First-principles data

compound	case	functional	remark	activation barrier (from the adsorbed state) [eV]	transition-state energy (relative to the separated reactants) [eV]
α-quartz SiO2(0001) with 9.7 geminal silanols per nm²	etch step (*O)Si(OH)3 + H2O(g) + NH3(g) → *OH + NH3(g) + Si(OH)4(g) (H2O breaking the last Si-O back bond, with NH3 as the proton's relay; once the site has reacted with 1 H2O), 1.44 nm² cell	RPBE//r2SCAN+rVV10	r2SCAN+rVV10 missed its lab check on barriers	0.70	0.09